Calculated properties

| Formula | System | Theory | Remark | Result |
|---|---|---|---|---|
| hydroxyl-covered (0001) face of alpha-Al₂O₃ bearing 15.3 bridged OH groups per square nanometre | N atom (in C12H29N3Ta; bonded to 2 C and Ta; one of 2 alike) of the adsorbed product of the step O-H* + Ta(NtBu)(NEt2)3 → O-Ta(NtBu)(NEt2)2* + HNEt2, coverage 0.73 per nm² | r2SCAN ΔSCF on r2SCAN+rVV10 geometries | its lab check passed, but had no case like this; the product may have lower forms | N 1s BE (vs. E_vac of the adsorbate-free surface, one-point calibration to experiment) 401.39 eV |
| amorphous Ta₂O₅ surface at a coverage of 4.7 OH per nm² | C atom (bonded to H and 2 C; one of 3 alike) of intact adsorbed pyridine, coverage 0.79 per nm² | r2SCAN ΔSCF on r2SCAN+rVV10 geometries | its lab check passed, but had no case like this; one small patch, and a learned potential made the glass; the surface is metastable, as it has a lower form | C 1s BE (vs. E_vac of the adsorbate-free surface, one-point calibration to experiment) 289.98 eV |